First-principles data

Ba4Bi3NiO12 (Im-3m) was studied in r2SCAN+U (remark: metallic, and in good metals electrons carry most of the heat), where its Pugh ratio (K/G) equals 1.65, its longitudinal acoustic velocity equals 5.33 km/s, its speed of sound (transverse waves) equals 3.08 km/s, its mean sound speed equals 3.42 km/s, its Debye temperature θ<sub>D</sub> equals 411 K and its minimal lattice thermal conductivity (k<sub>min</sub>) equals 1.0 W/mK.
HfPd<sub>5</sub>As (P4/mmm) was studied in r2SCAN meta-GGA (remark: metallic, and in good metals electrons carry most of the heat), where its Pugh ratio (K/G) equals 3.25, its longitudinal acoustic velocity equals 4.56 km/s, its speed of sound (transverse waves) equals 2.13 km/s, its mean sound speed equals 2.40 km/s, its Debye temperature θ<sub>D</sub> equals 282 K and its minimal lattice thermal conductivity (k<sub>min</sub>) equals 0.77 W/mK.
Hf<sub>3</sub>ZrN<sub>3</sub> (I-43m) was studied in r2SCAN meta-GGA (remark: metallic, and in good metals electrons carry most of the heat), where its Pugh ratio (K/G) equals 1.94, its longitudinal acoustic velocity equals 5.62 km/s, its speed of sound (transverse waves) equals 3.10 km/s, its mean sound speed equals 3.46 km/s, its Debye temperature θ<sub>D</sub> equals 433 K and its minimal lattice thermal conductivity (k<sub>min</sub>) equals 1.2 W/mK.
Within r2SCAN meta-GGA, Ta<sub>2</sub>SeS<sub>2</sub> (P2<sub>1</sub>/m) (remark: metallic, and in good metals electrons carry most of the heat) is found to have a Pugh ratio (K/G) of 1.73, a longitudinal acoustic velocity of 4.19 km/s, a speed of sound (transverse waves) of 2.39 km/s, a mean sound speed of 2.66 km/s, a Debye temperature θ<sub>D</sub> of 297 K and a minimal lattice thermal conductivity (k<sub>min</sub>) of 0.70 W/mK.
MgTa<sub>2</sub>Ir<sub>3</sub> (P4/mmm) was studied in r2SCAN meta-GGA (remark: metallic, and in good metals electrons carry most of the heat), where its Pugh ratio (K/G) equals 2.24, its longitudinal acoustic velocity equals 4.40 km/s, its speed of sound (transverse waves) equals 2.33 km/s, its mean sound speed equals 2.60 km/s, its Debye temperature θ<sub>D</sub> equals 309 K and its minimal lattice thermal conductivity (k<sub>min</sub>) equals 0.80 W/mK.
Ta<sub>2</sub>WMo<sub>6</sub> (C2/m) was studied in r2SCAN meta-GGA (remark: metallic, and in good metals electrons carry most of the heat), where its Pugh ratio (K/G) equals 2.27, its longitudinal acoustic velocity equals 5.70 km/s, its speed of sound (transverse waves) equals 3.00 km/s, its mean sound speed equals 3.36 km/s, its Debye temperature θ<sub>D</sub> equals 396 K and its minimal lattice thermal conductivity (k<sub>min</sub>) equals 1.0 W/mK.
Within r2SCAN+rVV10, C<sub>2</sub>H<sub>16</sub>N<sub>2</sub>Na<sub>4</sub>O<sub>16</sub>P<sub>4</sub>Zn (P-1) is found to have a Pugh ratio (K/G) of 1.90, a longitudinal acoustic velocity of 5.75 km/s, a speed of sound (transverse waves) of 3.20 km/s, a mean sound speed of 3.56 km/s, a Debye temperature θ<sub>D</sub> of 508 K and a minimal lattice thermal conductivity (k<sub>min</sub>) of 1.6 W/mK.
Ta<sub>5</sub>Mo<sub>3</sub> (P2/m) was studied in r2SCAN meta-GGA (remark: metallic, and in good metals electrons carry most of the heat), where its Pugh ratio (K/G) equals 3.09, its longitudinal acoustic velocity equals 4.73 km/s, its speed of sound (transverse waves) equals 2.25 km/s, its mean sound speed equals 2.53 km/s, its Debye temperature θ<sub>D</sub> equals 293 K and its minimal lattice thermal conductivity (k<sub>min</sub>) equals 0.78 W/mK.
Within r2SCAN+rVV10, AgHg2InSe4 (Cm) is found to have a Pugh ratio (K/G) of 3.71, a longitudinal acoustic velocity of 2.97 km/s, a speed of sound (transverse waves) of 1.32 km/s, a mean sound speed of 1.49 km/s, a Debye temperature θ<sub>D</sub> of 146 K and a minimal lattice thermal conductivity (k<sub>min</sub>) of 0.34 W/mK.
Within r2SCAN meta-GGA, Pd<sub>5</sub>GeSi (P4/mmm) (remark: metallic, and in good metals electrons carry most of the heat) is found to have a Pugh ratio (K/G) of 2.63, a longitudinal acoustic velocity of 5.17 km/s, a speed of sound (transverse waves) of 2.59 km/s, a mean sound speed of 2.91 km/s, a Debye temperature θ<sub>D</sub> of 351 K and a minimal lattice thermal conductivity (k<sub>min</sub>) of 0.95 W/mK.
Within r2SCAN meta-GGA, Ca<sub>2</sub>PdAuN (P4/mmm) (remark: metallic, and in good metals electrons carry most of the heat) is found to have a Pugh ratio (K/G) of 1.97, a longitudinal acoustic velocity of 4.42 km/s, a speed of sound (transverse waves) of 2.43 km/s, a mean sound speed of 2.71 km/s, a Debye temperature θ<sub>D</sub> of 303 K and a minimal lattice thermal conductivity (k<sub>min</sub>) of 0.73 W/mK.
Zr<sub>7</sub>As<sub>2</sub>P<sub>2</sub> (Imm2) was studied in r2SCAN meta-GGA (remark: metallic, and in good metals electrons carry most of the heat), where its Pugh ratio (K/G) equals 2.08, its longitudinal acoustic velocity equals 5.86 km/s, its speed of sound (transverse waves) equals 3.17 km/s, its mean sound speed equals 3.54 km/s, its Debye temperature θ<sub>D</sub> equals 391 K and its minimal lattice thermal conductivity (k<sub>min</sub>) equals 0.94 W/mK.
Y<sub>2</sub>TiRh<sub>4</sub>P<sub>3</sub> (P-4m2) was studied in r2SCAN meta-GGA (remark: metallic, and in good metals electrons carry most of the heat), where its Pugh ratio (K/G) equals 2.91, its longitudinal acoustic velocity equals 5.78 km/s, its speed of sound (transverse waves) equals 2.80 km/s, its mean sound speed equals 3.15 km/s, its Debye temperature θ<sub>D</sub> equals 370 K and its minimal lattice thermal conductivity (k<sub>min</sub>) equals 0.99 W/mK.
Ti<sub>5</sub>NbZn<sub>4</sub> (P4/mmm) was studied in r2SCAN meta-GGA (remark: metallic, and in good metals electrons carry most of the heat), where its Pugh ratio (K/G) equals 2.76, its longitudinal acoustic velocity equals 5.25 km/s, its speed of sound (transverse waves) equals 2.59 km/s, its mean sound speed equals 2.91 km/s, its Debye temperature θ<sub>D</sub> equals 345 K and its minimal lattice thermal conductivity (k<sub>min</sub>) equals 0.92 W/mK.
Within r2SCAN meta-GGA, YRh2Ga (Fm-3m) (remark: metallic, and in good metals electrons carry most of the heat) is found to have a Pugh ratio (K/G) of 2.88, a longitudinal acoustic velocity of 4.92 km/s, a speed of sound (transverse waves) of 2.40 km/s, a mean sound speed of 2.69 km/s, a Debye temperature θ<sub>D</sub> of 315 K and a minimal lattice thermal conductivity (k<sub>min</sub>) of 0.84 W/mK.
Within r2SCAN meta-GGA, CuAlCr4S8 (F-43m) is found to have a Pugh ratio (K/G) of 2.05, a longitudinal acoustic velocity of 6.57 km/s, a speed of sound (transverse waves) of 3.57 km/s, a mean sound speed of 3.98 km/s, a Debye temperature θ<sub>D</sub> of 456 K and a minimal lattice thermal conductivity (k<sub>min</sub>) of 1.1 W/mK.
Hg<sub>3</sub>BeTe<sub>4</sub> (P-43m) was studied in r2SCAN+rVV10, where its Pugh ratio (K/G) equals 2.73, its longitudinal acoustic velocity equals 3.06 km/s, its speed of sound (transverse waves) equals 1.52 km/s, its mean sound speed equals 1.71 km/s, its Debye temperature θ<sub>D</sub> equals 161 K and its minimal lattice thermal conductivity (k<sub>min</sub>) equals 0.34 W/mK.
Within r2SCAN meta-GGA, FeSn<sub>2</sub> (Fddd) (remark: metallic, and in good metals electrons carry most of the heat) is found to have a Pugh ratio (K/G) of 2.10, a longitudinal acoustic velocity of 3.92 km/s, a speed of sound (transverse waves) of 2.11 km/s, a mean sound speed of 2.36 km/s, a Debye temperature θ<sub>D</sub> of 260 K and a minimal lattice thermal conductivity (k<sub>min</sub>) of 0.62 W/mK.
cubic AlP was studied in r2SCAN meta-GGA, where its Pugh ratio (K/G) equals 1.75, its longitudinal acoustic velocity equals 8.25 km/s, its speed of sound (transverse waves) equals 4.69 km/s, its mean sound speed equals 5.22 km/s, its Debye temperature θ<sub>D</sub> equals 567 K and its minimal lattice thermal conductivity (k<sub>min</sub>) equals 1.3 W/mK. As measured, it has a Debye temperature of 687 K (300 K).
GaV<sub>4</sub>Te<sub>4</sub>Se<sub>4</sub> (F-43m) was studied in r2SCAN meta-GGA, where its Pugh ratio (K/G) equals 1.60, its longitudinal acoustic velocity equals 4.03 km/s, its speed of sound (transverse waves) equals 2.35 km/s, its mean sound speed equals 2.61 km/s, its Debye temperature θ<sub>D</sub> equals 270 K and its minimal lattice thermal conductivity (k<sub>min</sub>) equals 0.59 W/mK.
Zr3Rh2Ga4 (P-6) was studied in r2SCAN meta-GGA (remark: metallic, and in good metals electrons carry most of the heat), where its Pugh ratio (K/G) equals 2.77, its longitudinal acoustic velocity equals 5.15 km/s, its speed of sound (transverse waves) equals 2.55 km/s, its mean sound speed equals 2.86 km/s, its Debye temperature θ<sub>D</sub> equals 330 K and its minimal lattice thermal conductivity (k<sub>min</sub>) equals 0.86 W/mK.
Within r2SCAN meta-GGA, CrRhAs<sub>2</sub> (Pmn2<sub>1</sub>) (remark: metallic, and in good metals electrons carry most of the heat) is found to have a Pugh ratio (K/G) of 1.99, a longitudinal acoustic velocity of 5.22 km/s, a speed of sound (transverse waves) of 2.86 km/s, a mean sound speed of 3.19 km/s, a Debye temperature θ<sub>D</sub> of 379 K and a minimal lattice thermal conductivity (k<sub>min</sub>) of 0.97 W/mK.
V<sub>5</sub>MoRh<sub>2</sub> (Amm2) was studied in r2SCAN meta-GGA (remark: metallic, and in good metals electrons carry most of the heat), where its Pugh ratio (K/G) equals 2.25, its longitudinal acoustic velocity equals 6.24 km/s, its speed of sound (transverse waves) equals 3.30 km/s, its mean sound speed equals 3.68 km/s, its Debye temperature θ<sub>D</sub> equals 460 K and its minimal lattice thermal conductivity (k<sub>min</sub>) equals 1.3 W/mK.
Ti4RhIr3 (I4/mmm) was studied in r2SCAN meta-GGA (remark: metallic, and in good metals electrons carry most of the heat), where its Pugh ratio (K/G) equals 2.89, its longitudinal acoustic velocity equals 5.30 km/s, its speed of sound (transverse waves) equals 2.58 km/s, its mean sound speed equals 2.90 km/s, its Debye temperature θ<sub>D</sub> equals 351 K and its minimal lattice thermal conductivity (k<sub>min</sub>) equals 0.96 W/mK.
Within r2SCAN meta-GGA, Sc<sub>2</sub>Ti<sub>2</sub>C<sub>3</sub> (C2/m) (remark: metallic, and in good metals electrons carry most of the heat) is found to have a Pugh ratio (K/G) of 1.35, a longitudinal acoustic velocity of 8.62 km/s, a speed of sound (transverse waves) of 5.26 km/s, a mean sound speed of 5.81 km/s, a Debye temperature θ<sub>D</sub> of 736 K and a minimal lattice thermal conductivity (k<sub>min</sub>) of 1.9 W/mK.
Within r2SCAN meta-GGA, Ti<sub>2</sub>NiB<sub>2</sub> (Cmmm) (remark: metallic, and in good metals electrons carry most of the heat) is found to have a Pugh ratio (K/G) of 1.41, a longitudinal acoustic velocity of 8.61 km/s, a speed of sound (transverse waves) of 5.19 km/s, a mean sound speed of 5.74 km/s, a Debye temperature θ<sub>D</sub> of 782 K and a minimal lattice thermal conductivity (k<sub>min</sub>) of 2.2 W/mK.
Within r2SCAN+rVV10, LiIn(IO<sub>3</sub>)<sub>4</sub> (P-1) is found to have a Pugh ratio (K/G) of 1.82, a longitudinal acoustic velocity of 3.68 km/s, a speed of sound (transverse waves) of 2.07 km/s, a mean sound speed of 2.31 km/s, a Debye temperature θ<sub>D</sub> of 280 K and a minimal lattice thermal conductivity (k<sub>min</sub>) of 0.72 W/mK.
Within r2SCAN meta-GGA, BaLaPd<sub>4</sub>In<sub>2</sub> (P-6m2) (remark: metallic, and in good metals electrons carry most of the heat) is found to have a Pugh ratio (K/G) of 2.48, a longitudinal acoustic velocity of 3.48 km/s, a speed of sound (transverse waves) of 1.78 km/s, a mean sound speed of 1.99 km/s, a Debye temperature θ<sub>D</sub> of 206 K and a minimal lattice thermal conductivity (k<sub>min</sub>) of 0.47 W/mK.
Within r2SCAN meta-GGA, Sr4Pd3Au (Pmm2) (remark: metallic, and in good metals electrons carry most of the heat) is found to have a Pugh ratio (K/G) of 2.10, a longitudinal acoustic velocity of 3.30 km/s, a speed of sound (transverse waves) of 1.78 km/s, a mean sound speed of 1.99 km/s, a Debye temperature θ<sub>D</sub> of 195 K and a minimal lattice thermal conductivity (k<sub>min</sub>) of 0.42 W/mK.
Within r2SCAN meta-GGA, VMn11Ga2Al2 (R-3m) (remark: metallic, and in good metals electrons carry most of the heat) is found to have a Pugh ratio (K/G) of 1.70, a longitudinal acoustic velocity of 5.25 km/s, a speed of sound (transverse waves) of 3.02 km/s, a mean sound speed of 3.35 km/s, a Debye temperature θ<sub>D</sub> of 409 K and a minimal lattice thermal conductivity (k<sub>min</sub>) of 1.1 W/mK.
FeAu2 (I4/mmm) was studied in r2SCAN meta-GGA (remark: metallic, and in good metals electrons carry most of the heat), where its Pugh ratio (K/G) equals 4.64, its longitudinal acoustic velocity equals 3.50 km/s, its speed of sound (transverse waves) equals 1.43 km/s, its mean sound speed equals 1.62 km/s, its Debye temperature θ<sub>D</sub> equals 192 K and its minimal lattice thermal conductivity (k<sub>min</sub>) equals 0.56 W/mK.
Within r2SCAN meta-GGA, ZrCrP (Pnma) (remark: metallic, and in good metals electrons carry most of the heat) is found to have a Pugh ratio (K/G) of 1.36, a longitudinal acoustic velocity of 6.83 km/s, a speed of sound (transverse waves) of 4.16 km/s, a mean sound speed of 4.59 km/s, a Debye temperature θ<sub>D</sub> of 550 K and a minimal lattice thermal conductivity (k<sub>min</sub>) of 1.4 W/mK.